DFT results

Calculations on an O atom (of a hydroxyl; neighbours Zn at 2.01 Å (which has 6 O), In at 2.18 Å (5 O), In at 2.36 Å (6 O); H at 0.967 Å; 0.97 Å from the defect) at interstitial H (charge +1; as a hydroxyl; nearest metals Zn at 2.4 Å, In at 2.5 Å, Ga at 2.6 Å, Ga at 2.9 Å and In at 2.9 Å) in amorphous indium gallium zinc oxide with an atomic ratio of In:Ga:Zn = 3:1:2 (broadened by 1 eV, energy scale aligned to the experimental peak of ZnO) with r2SCAN with half a core hole (remark: such values missed their lab check; a learned potential made the glass; includes a lasting rearrangement of the glass) yield a leading-edge position of the O K-edge XAS at σ<sub>abs</sub> = 0.25 Mb of 533.39 eV, an intensity-weighted mean energy of the O K-edge absorption (528–548 eV) of 540.03 eV, an E<sub>peak</sub> (O K-edge XAS, peak 1 of 2) of 535.3 eV and a hν at the 2nd of 2 O K-edge absorption maxima of 541.1 eV.

Calculations on the reaction HF(g) → HF(surface, split or whole) on originally adsorbate-free (101) facet of anatase TiO<sub>2</sub> after an uptake of 7.8 HF per nm² (surface unit cell of 1.16 nm²) with RPBE//r2SCAN+rVV10 (remark: not checked against measurements; a rebuilt layer, which a real surface needn't reach) yield an average reaction energy from zero to this coverage of -0.74 eV and an average ΔE of reaction over the coverage range from 5.2 per nm² to the present coverage of -0.66 eV.

With PBE0-D3(BJ)//ωB97X-D3(BJ), we obtain for dissociative attachment (e + Ga(NCO) → NCO⁻ + Ga, gas phase) (remark: not checked against measurements) a 0 K thermochemical limit for the reaction of 1.18 eV.

With harmonic transition-state theory on RPBE//rev-vdW-DF2, we obtain for the elementary step SiCl<sub>2</sub>F* + * → SiCl<sub>2</sub>* + F* on CoSi<sub>2</sub>(111) with Si termination a log10(k<sub>f</sub>/s⁻¹) at 200 °C of 6.7, a log10(k<sub>f</sub>/s⁻¹) at 300 °C of 7.7, a log10(k<sub>f</sub>/s⁻¹) at 400 °C of 8.5 and a log10 of the backward rate constant in site⁻¹ s⁻¹ at 300 °C and unit coverages of 9.9.

Calculations on the gas-phase dissociative ionization e⁻ + Ru(cod)(CO)3 → Ru(cod)(CO)2 + CO⁺ + 2 e⁻ (cod: 1,5-cyclooctadiene) with r2SCAN-D4//ωB97X-D3(BJ) (remark: not checked against measurements) yield a 0 K thermochemical limit for the reaction of 15.37 eV.

Calculations on Al_Ge at the (111) extrinsic stacking fault in Ge (space group Fd-3m, #227) (0 charge state, its own carrier present, heavy-doping regime) with r2SCAN (VASP) (remark: not checked against measurements) yield an E<sub>seg</sub> at the site nearest the fault plane, negative for binding of -0.024 eV.

Calculations on one Cl atom replacing one O atom in a-InGaZnO<sub>4</sub> cooled at a rate of 3 K ps⁻¹ (site: O, original coordination: 3 Ga (1.89, 1.89, 1.92 Å), Fermi level: CBM, reference states: ½Cl<sub>2</sub> and ½O<sub>2</sub>) with HISS (remark: a learned potential made the glass; not checked against measurements; one site in one model; includes a lasting rearrangement of the glass) yield an E^f (q = +1) of 2.06 eV and an E^f (q = -1) of 3.02 eV.

With transition-state theory on rev-vdW-DF2//r2SCAN+rVV10, we obtain for the reaction Mo(C6H6)2 → C12H11Mo* + H* (by C-H scission) at a full inhibitor layer of aniline (bound by aniline → C6H6N* + ½ H2; 2.0 per nm²), less one molecule per cell, on clean W(110) (cell footprint 1.48 nm², gas pressure set to 10 Pa) (remark: not checked against measurements; a structure isn't fully relaxed; an unconfirmed saddle; with estimated vibrations) a log10 of the reactive sticking coefficient at 250 °C of 0.0.

Calculations on ligand loss on Ru(0001) (Ru(acac)3* → Ru(acac)2* + acac*) (acac: acetylacetonate) with harmonic transition-state theory on rev-vdW-DF2 (remark: this method missed its lab check on barriers; DFT didn't follow the whole path) yield a log10 of the backward rate constant in site⁻¹ s⁻¹ at 300 °C and unit coverages of -5.1 and a log10 of the reaction probability per incident gas molecule at 300 °C of 0.0.

Calculations on TaCl5 adsorbed on a-SiO<sub>2</sub> with a surface OH coverage of 4.1 per nm² (1.45 nm² surface unit cell) with r2SCAN+rVV10 (remark: not checked against measurements; one patch of a glass that a learned potential made; the slab has a lower form) yield an energy change on adsorption of the intact molecule (negative if bound) of -1.22 eV.

Calculations on the reaction CH2N* → CH2* + N* on Rh(111) with rev-vdW-DF2 (remark: this method missed its lab check) yield an energy barrier for the surface reaction from the adsorbed initial state of 1.52 eV.

With optB88-vdW//rev-vdW-DF2, we obtain for the formation of Al(CH<sub>3</sub>CH(CH<sub>2</sub>)CH<sub>3</sub>)2* and Br* from Al(CH<sub>3</sub>CH(CH<sub>2</sub>)CH<sub>3</sub>)2Br* on the Al<sub>3</sub>Ti(110) slab terminated by Al atoms (remark: this method puts whole depositions too far uphill) an energy of reaction with all species adsorbed separately of -0.09 eV.

Calculations on the surface reaction cyclo[CH(SiI)CHCHCHCH](ads) → Cp(ads) + SiI(ads) on tetragonal MoSi<sub>2</sub>(112) with Si termination with optB88-vdW//rev-vdW-DF2 (remark: not checked against measurements; the surface itself rearranges) yield an energy of reaction with all species adsorbed separately of 0.48 eV.

Calculations on the reaction MoH2Cp2* → MoH2(Cp)* + (Cp)* on Mo(110) precovered with 4.6 NH per nm² (1.75 nm² surface supercell) with rev-vdW-DF2 (remark: this method missed its lab check on clean surfaces' barriers; the clean surface was searched harder than the layer; the clean surface's value is doubtful) yield a transition-state energy relative to that on the clean surface, both referenced to the gas phase of 0.72 eV.

With PBE0-D3(BJ)//ωB97X-D3(BJ), we obtain for the gas-phase ion-pair formation e⁻ + SnCl4(NCMe) → SnCl4⁻ + MeCN⁺ + e⁻ (NCMe: acetonitrile) (remark: not checked against measurements) a 0 K thermochemical limit for the reaction of 9.57 eV.

Calculations on an ordered monolayer of the thiol C11H25NS (R-SH → RS* + ½ H2, R = 11-aminoundecyl) on bare Cu(111) (3.64 molecules per nm², 1 per cell) with rev-vdW-DF2 (remark: this kind of calculation missed its lab check; without the metal adatoms that real thiolates bind; such tilts were far too large) yield a θ<sub>tilt</sub> of the chains (vs surface normal) of 53 deg.

Calculations on Ca on C's site in 3C-SiC (space group F-43m) (charge +3, 1 unpaired electron, Ca relaxed off the site, no free-carrier scattering, 1e20 defects/cm³) with PBEsol (partly with r2SCAN force constants) + T-matrix and Boltzmann transport (remark: the same calculation in r2SCAN missed its lab check on dopants that give free carriers; the defect's scattering is probably a little low; leaves out scattering by the defect's spin or reorientation; may not be converged in the phonon mesh; from a small supercell, whose images affect the defect strongly) yield a lattice thermal conductivity at room temperature with defect scattering from force-constant changes only of 170 W/(m K).

Calculations on the reaction O-H* + AlMe2(OiPr) → O-AlMe(OiPr)* + CH4 (AlMe2(OiPr) = isopropoxodimethylaluminium) on Cu2O(100) with 5.6 bridging OH per nm² (a model of copper's native oxide) (1.43 nm² cell, gas at 10 Pa) with transition-state theory on optB88-vdW//r2SCAN+rVV10 (remark: r2SCAN+rVV10 missed its lab check on sticking probabilities; includes a rearrangement of the surface; with estimated vibrations) yield a base-10 logarithm of the unimolecular rate constant from the adsorbed state in s⁻¹ at 250 °C of 7.8.

With r2SCAN-D4//ωB97X-D3(BJ), we obtain for the gas-phase reaction NH3 + cyclo[NHSiH2NHSiH2] → NH2SiH2NHSiH2NH2 (second reactant: a molecular model of a silazane ring of two Si; surface modeled: silicon nitride) (remark: not checked against measurements; a structure keeps a stray imaginary mode) an enthalpy of activation at 298 K (singlet pathway, from separated reactants) of 46.7 kJ mol⁻¹.

With ωB97M-V//ωB97X-D3(BJ), we obtain for the gas-phase dissociative electron attachment e⁻ + Ta(SiMe3)Cl4 → TaCl4⁻ + SiMe3 (remark: not checked against measurements; a ground state's spin is unsure) a 0 K thermochemical limit for the reaction of 0.17 eV.

Calculations on the reaction O-H* + Ru(tmm)(CO)3 → O-Ru(CO)3(tmm·H)* (Ru(tmm)(CO)3 = tricarbonyl(trimethylenemethane)ruthenium) at a full inhibitor layer of (dimethylamino)trimethylsilane (bound by SiMe3(NMe2) + H* → SiC3H9* + C2H7N; 3.0 per nm²), less one molecule per cell, on hydroxylated m-ZrO<sub>2</sub>(-111), bridging OH coverage 4.5 nm⁻² (cell footprint 1.33 nm², gas pressure set to 10 Pa) with transition-state theory on rev-vdW-DF2//r2SCAN+rVV10 (remark: not checked against measurements; with estimated vibrations) yield an Arrhenius activation energy E<sub>a</sub> with the adsorbed state as initial state, T = 250 °C of 1.42 eV, a base-10 logarithm of the unimolecular rate constant from the adsorbed state in s⁻¹ at 250 °C of -0.6, a log k<sub>b</sub> (base 10, backward reaction, s⁻¹) at 250 °C of 8.5 and a lg(r<sub>f</sub> / s⁻¹) per site, reverse reaction excluded, T = 250 °C of -7.6.

With r2SCAN-D4//ωB97X-D3(BJ), we obtain for the gas-phase dissociation AlH2(NHMe) → AlH2 + NHMe (remark: not checked against measurements) a bond dissociation energy at 0 K of 4.05 eV.

With RPBE, we obtain for 7 atomic planes of B1 TiN(111), N-terminated, between CsCl-type IrAl(110) electrodes (bottom-to-top order, 6:10:6 commensurate interface supercell (surface cells per layer), max. strain 1.3%, layer-to-layer twist of close-packed rows 19°, then 19°) (remark: the same calculation in r2SCAN missed its lab check; an idealized interface) a work of adhesion at the upper TiN/IrAl interface of 1.27 J/m².

Calculations on C on B's site in BN (space group F-43m) (charge 0, spin 1/2, about C3v symmetry, nucleus: N with 4 B at 1.55 to 1.57 Å, 2.95 Å from the atom with the most spin, mean of 3 alike) with PBEsol on HSE06 geometries (remark: this charge is never the stable one) yield a ¹⁴N isotropic hyperfine coupling constant of 6.01 MHz, a nitrogen-14 anisotropic hyperfine parameter (A∥ − a)/2 of 0.14 MHz, a ¹⁴N quadrupole coupling constant e²qQ/h of 0.08 MHz and a spin density integrated over the atom's Voronoi cell of 0.002 electrons.

With LC-ωPBE-D3(BJ)/SMD//B3LYP-D4, we obtain for the aqueous cleavage of the Si-O bond of Si(OH)3-OSi(OH)3 (a cluster model of SiO2) by water (helped by NH4⁺) (3 additional explicit H₂O, etchant at 1 mol L⁻¹, associative reaction path) (remark: this method missed its lab check) a free energy of the pre-reaction complex with respect to the isolated reactants at 25 °C of 9.2 kJ mol⁻¹, a free energy of intermediate 1 (adduct) at 25 °C with respect to the separated reactants of 63.1 kJ mol⁻¹, a Gibbs free energy of the second intermediate (adduct) relative to the separated reactants at 25 °C of 80.4 kJ mol⁻¹, a Gibbs free energy of TS3 (H transfer) relative to the separated reactants at 25 °C of 82.1 kJ mol⁻¹, a G<sub>rel</sub> of the 3rd intermediate (adduct, T = 25 °C, zero at isolated reactants) of 77.6 kJ mol⁻¹ and a TS4 Gibbs energy ΔG referenced to the separate reactants at 25 °C (Si–O bond rupture) of 79.1 kJ mol⁻¹.

Calculations on the gas-phase ion-pair formation e⁻ + InMe(OH)2 → In(OH)2⁻ + CH3⁺ + e⁻ with PBE0-D3(BJ)//ωB97X-D3(BJ) (remark: not checked against measurements) yield a 0 K thermochemical limit for the reaction of 10.26 eV.

Calculations on the aqueous cleavage of the Si-N bond of Si(OH)3-NH2 (a cluster model of silicon nitride) by water (4 further explicit waters, in pure water, associative path) with LC-ωPBE-D3(BJ)/SMD//B3LYP-D4 (remark: this method missed its lab check; in ωB97M-V/SMD it lies below a neighboring minimum, so is no barrier from that side) yield a Gibbs energy ΔG at 25 °C of transition state 2 (2 hydrogen transfers) referenced to infinitely separated reactants of 41.0 kJ mol⁻¹.

Calculations on the lanthanum gold antimonide LaAuSb (space group P6<sub>3</sub>/mmc, #194) (at the r2SCAN equilibrium geometry) with r2SCAN + Boltzmann transport with a constant relaxation time (remark: this method missed its lab check on Hall coefficients for a constant mean free path; without dispersion, so weakly bound layers or chains may lie too far apart; its Fermi surface is small, so slight doping could change this greatly) yield a weak-field ordinary Hall coefficient at 295 K with the magnetic field along the a axis of 150 ×10⁻¹⁰ m³/C, a low-field ordinary R<sub>H</sub> (295 K, H ∥ c) of 218 ×10⁻¹⁰ m³/C and an ordinary ⟨R<sub>H</sub>⟩ (295 K, B → 0, orientation average) of 173 ×10⁻¹⁰ m³/C.

Calculations on a surface O atom (bonded to H and Zn, and to Ga of the adsorbate; 0.7 Å above the adsorbate-free surface's top heavy atom; one of 2 alike) beside reacted GaMe3 (split into C2H6Ga (on O) and CH3 (on Zn)) on hydroxylated wurtzite ZnO(0001), with 5.6 bridging OH per nm² (coverage 0.92 per nm²) with HSE06 ΔSCF on r2SCAN+rVV10 geometries (remark: its lab check passed, but had no case like this; the slab has an unscreened polarization field; the slab's own field lowers the top's lines by roughly 0.2 eV against the substrate's; other products may be lower) yield an E<sub>B</sub>(O 1s) (adsorbate-free surface E<sub>vac</sub> = 0, calibrated to one experimental line) of 534.78 eV and a binding energy offset of the oxygen 1s photoemission peak from the substrate's own peak of 1.67 eV.

Calculations on the reaction Si-O + HF → Si-F + H-O of one molecule with one Si-O bond in amorphous phase of Zn<sub>2</sub>SiO<sub>4</sub> (at a 1.65 Å scissile bond chosen as representative, where the attacked silicon has 4 O ligands and the leaving oxygen binds 1 Si and 2 Zn at 117° and 134° to the bond) with r2SCAN on r2SCAN+rVV10 geometries (remark: the same calculation in r2SCAN+rVV10 missed its lab check on reaction energies; a learned potential made the glass; other bonds change too; the search is unsure in glasses with a metal) yield a reaction energy ΔE referenced to the isolated molecule and the bare glass, negative if favorable of 0.04 eV.

With CCSD(T)//ωB97X-D3(BJ), we obtain for the gas-phase dissociative ionization e⁻ + tBuCl → CH3CClCH3 + CH3⁺ + 2 e⁻ (parent molecule: tert-butyl chloride) a 0 K thermochemical limit for the reaction of 13.53 eV.

With scalar-relativistic PBE0, we obtain for a pair of neutral Mg and V atoms in vacuum (lowest-energy electronic solution found, classical scattering integral over the repulsive part of the pair potential, energy as E<sub>CM</sub>) (remark: not checked against measurements) a transport cross section at 100 eV of 3.03 Å², a transport cross section at 300 eV of 1.63 Å², a transport cross section at 1000 eV of 0.729 Å² and a transport cross section at 3000 eV of 0.327 Å².